First-principles data

ωB97M-V//ωB97X-D3(BJ) predicts that the gas-phase ion-pair formation e⁻ + InCl2(OEt) → InCl2⁻ + OEt⁺ (rearranged) + e⁻ (remark: not checked against measurements) has a 0 K thermochemical limit for the reaction of 5.83 eV.

r2SCAN-D4//ωB97X-D3(BJ) predicts that the gas-phase electron-impact dissociative ionization e + IrOF₄ → IrOF₃⁺ + F + 2e (remark: not checked against measurements) has a 0 K thermochemical limit for the reaction of 13.95 eV.

r2SCAN-D4//ωB97X-D3(BJ) predicts that the gas-phase dissociative ionization e⁻ + MoCl3(NEtMe) → MoCl2(NEtMe)⁺ (rearranged) + Cl + 2 e⁻ (remark: not checked against measurements) has a 0 K thermochemical limit for the reaction of 11.00 eV.

PBE0-D3(BJ)//ωB97X-D3(BJ) predicts that the gas-phase dissociative electron attachment e⁻ + ZrCl2(NEtMe) → ZrCl(NEtMe)⁻ + Cl (remark: not checked against measurements) has a 0 K thermochemical limit for the reaction of 4.66 eV.

CCSD(T)//ωB97X-D3(BJ) gives the gas-phase dissociative ionization e⁻ + SnMe3(vinyl) → SnMe3 + C2H3⁺ + 2 e⁻ (remark: not checked against measurements) a 0 K thermochemical limit for the reaction of 11.99 eV.

PBE0-D3(BJ)//ωB97X-D3(BJ) predicts that the gas-phase dissociative ionization e⁻ + HfCpBr → HfCp⁺ + Br + 2 e⁻ (remark: not checked against measurements; a ground state's spin is unsure) has a 0 K thermochemical limit for the reaction of 10.72 eV.

B2GP-PLYP-D3(BJ)//ωB97X-D3(BJ) predicts that dissociative electron attachment to gas-phase CoFCl₂ yielding Cl⁻ and CoFCl (remark: not checked against measurements) has a 0 K thermochemical limit for the reaction of -1.78 eV.

PBE0-D3(BJ)//ωB97X-D3(BJ) predicts that the gas-phase dissociative electron attachment e⁻ + InH3(NCMe) → InH3⁻ + MeCN (NCMe: acetonitrile) (remark: not checked against measurements) has a 0 K thermochemical limit for the reaction of -0.05 eV.

CCSD(T)//ωB97X-D3(BJ) gives H atom elimination from IrH(PF₃) upon gas-phase electron capture to leave the Ir(PF₃)⁻ anion (remark: not checked against measurements; a ground state's spin is unsure) a 0 K thermochemical limit for the reaction of 1.41 eV.

PBE0-D3(BJ)//ωB97X-D3(BJ) predicts that the gas-phase dissociative ionization e⁻ + MoCpMe(CO) → MoCpMe + CO⁺ + 2 e⁻ (remark: not checked against measurements; a ground state's spin is unsure) has a 0 K thermochemical limit for the reaction of 15.73 eV.

PBE0-D3(BJ)//ωB97X-D3(BJ) gives the gas-phase dissociative ionization e⁻ + SiMe2(OSiMe3)2 → CH3Si(O)(CH3)OSi(CH3)3 + SiMe3⁺ + 2 e⁻ (parent molecule: octamethyltrisiloxane) (remark: not checked against measurements) a 0 K thermochemical limit for the reaction of 11.88 eV.

PBE0-D3(BJ)//ωB97X-D3(BJ) predicts that the gas-phase dissociative ionization e⁻ + HfCp2(NH2) → HfCp2 + NH2⁺ + 2 e⁻ (remark: not checked against measurements; a ground state's spin is unsure) has a 0 K thermochemical limit for the reaction of 15.52 eV.